Computed values

Compound  Symmetry  Theory  Calculated E$_g$ [eV]
La$_3$TlC  Pm$\bar{3}$m  r²SCAN  0.00
CaLaCuSe$_2$S  Cmcm  HSE  1.64
MgAl$_7$P$_7$Te  Pmc2$_1$  DD-RSH-CAM with spin-orbit coupling  2.72
RbTlS$_2$  I$\bar{4}$m2  HSE  1.77